Compound & Symmetry & Case & Method & Energy of formation [eV per atom] \\
\hline
HfSSe & Cm & two-dimensional crystal, layer number N = 1 & PET-OMat-S+D3(BJ) (machine-learned potential) & -1.4 \\